DFT results

tetragonal Ga₂CaTe₄ in I4̄, tetragonal; r2SCAN+rVV10 (remark: has imaginary modes; without LO-TO splitting); highest Γ-point phonon frequency: 221 cm⁻¹
orthorhombic YMgO₄B in Pnma, orthorhombic; r²SCAN (remark: without LO-TO splitting); highest Γ-point phonon frequency: 1344 cm⁻¹
trigonal In₂S in P31m, trigonal; r2SCAN+rVV10 (remark: without LO-TO splitting); highest Γ-point phonon frequency: 193 cm⁻¹
cubic Cr₄GaNiS₈ in F4̄3m, cubic; r²SCAN (remark: without LO-TO splitting); highest Γ-point phonon frequency: 396 cm⁻¹
AgMoF6 in P-1; r2SCAN+U (remark: without LO-TO splitting); highest Γ-point phonon frequency: 653 cm⁻¹
Cu5Ge in Cmmm; r²SCAN (remark: without LO-TO splitting); highest Γ-point phonon frequency: 232 cm⁻¹
NaZn13-type Cu₁₃Ba; r²SCAN (remark: without LO-TO splitting); highest Γ-point phonon frequency: 254 cm⁻¹
Ba2InF7 in P21/c; r²SCAN (remark: without LO-TO splitting); highest Γ-point phonon frequency: 451 cm⁻¹